DFT results

[LAK on r2SCAN geometries] amorphous phase of In-Ga-Zn-O with 1:1:2 cation stoichiometry, Ga atom (with a share of the trapped electrons; neighbours O at 1.84, 1.86 and 1.90 Å; nearest metal Zn at 2.55 Å; 1.73 Å from the defect) at an O vacancy (charge 0; the missing O was bonded to 1 In, 1 Ga and 2 Zn; nearest metals Ga at 1.7 Å, Zn at 1.7 Å, In at 1.8 Å, Zn at 2.3 Å and In at 3.4 Å) (remark: such values missed their lab check; a learned potential made the glass): ⁷¹Ga NMR quadrupolar coupling parameter C_Q = -9.3 MHz, electric-field-gradient (EFG) asymmetry η = 0.53
[r2SCAN + spin-orbit coupling + Boltzmann transport with a constant mean free path] orthorhombic CaAg₂ [Imma], structure optimized with r2SCAN, axes chosen so that c > b > a (remark: the same calculation in r2SCAN missed its lab check): ordinary Hall coefficient for B ∥ a and ωcτ ≪ 1 at 295 K (RH < 0 for electrons) = -7.46 ×10⁻¹⁰ m³/C, ordinary Hall coefficient R0 at 295 K in a weak field parallel to b (negative for electron-like carriers) = -2.12 ×10⁻¹⁰ m³/C, low-field ordinary Hall coefficient RH at 295 K for B ∥ c = -2.88 ×10⁻¹⁰ m³/C, direction-averaged initial slope dρ_H/dB of the ordinary Hall resistivity at 295 K (negative if electron-like) = -4.15 ×10⁻¹⁰ m³/C
[binary-encounter-Bethe (BEB) theory on Hartree-Fock orbitals with an ωB97M-V threshold] gaseous ReOF, name: fluorooxorhenium (remark: not checked against measurements; Hartree-Fock's electronic state may differ from DFT's): maximum total ionisation cross section by electron impact = 6.84 Å², electron ionization (EI) cross-section peak energy = 91 eV
[harmonic transition-state theory on r2SCAN+rVV10//rev-vdW-DF2] Al(CH₃CH(CH₂)CH₃)3I* → Al(CH₃CH(CH₂)CH₃)3* + I* on the Al-terminated θ-CuAl₂(001) surface (remark: the same calculation in rev-vdW-DF2 missed its lab check on barriers): lg(k_fwd/s⁻¹) at 200 °C = 7.3, lg(k_fwd/s⁻¹) at 300 °C = 8.2, lg(k_fwd/s⁻¹) at 400 °C = 8.9, base-10 logarithm of the per-site reverse rate constant in s⁻¹ at 300 °C and unit coverages = 5.6